orthorhombic Bi31CrO32Se16(201) surface (space group #35) | r²SCAN | surface formation energy: 0.49 J/m2